First-principles data

Q: What does DFT (r2SCAN) give for AlMn3Ta2 (P63/mmc)?
A: The σ_abs/V for a small spherical nanoparticle in water at λ = 400–700 nm is 12 μm²/μm³ and the σ_abs/V for a small spherical nanoparticle in water at λ = 700–1350 nm is 3.7 μm²/μm³.

Q: What does DFT (r2SCAN) give for TaVGaC (P-3m1)?
A: The reflectance at 450 nm is 49 %, the reflectance at 550 nm is 46 %, the reflectance at 633 nm is 49 % and the reflectance at 650 nm is 49 %.